1. Cl–Si(100)(2×1) with one Si–Cl bond per dimer atom, surface Cl atom (with no bond; accepting an H bond from O; 1.0 Å below the adsorbate-free surface's top heavy atom) beside reacted BuPO3H2 (bonded to the surface, from which Cl came loose), coverage 0.42 per nm²: PBEsol ΔSCF on r2SCAN+rVV10 geometries (remark: its lab check passed, but had no case like this; other products may be lower) Cl 2p3/2 BE (vs. E_vac of the adsorbate-free surface, one-point calibration to experiment) 203.05 eV
2. hafnium zirconate (Pc), tungsten at the hafnium position paired with an oxygen vacancy defect, polar orthorhombic phase, Hf and Zr in alternate (001) planes, charge -1, spin 1/2, on the O site with 1 Hf and 2 Zr at a mean 2.11 Å, about C1 symmetry, nucleus: W with 5 O at 2.02 to 2.28 Å and 1 Zr at 2.81 Å, part of the defect and with the most spin: DD-PBE0 on HSE06 geometries (remark: transition-metal guests' couplings missed their lab check; this charge is never the stable one; the ground state is unsure; the orbital term is left out, and may be large; the isotropic part lacks core polarization) axial part b of the tungsten-183 hyperfine interaction (A∥ = a_iso + 2b) -21.7 MHz